Hf2Ga2Al (space group Fdd2), neutral interstitial N atom, 30 atoms per supercell by v2-sregTM => mean density of states in a window of roughly ±0.4 eV centred on EF 0.402 states/eV per atom
Li4ZnCdGe2S8 (space group Amm2) by r2SCAN => density 3.091 g/cm3, mean nearest-neighbour distance 2.291 angstrom, unit cell dimension a 7.629 angstrom, b 7.629 angstrom, c-axis lattice parameter 11.21 angstrom, average distance from Cd to its 4 nearest neighbors 2.532 angstrom
NbAu2 (space group P6/mmm), (10-10) surface, 8.0 Å film by TASK => mean density of states in a window of roughly ±0.2 eV centred on EF 0.736 states/eV per atom
TaMnCo2(110) slab (space group Fm-3m), 8.3-Å-thick slab by PBEsol+DMFT => max. long-lived d moment (PM state) 3.753 Bohr magnetons, largest instantaneous d-shell magnetic moment 3.873 Bohr magnetons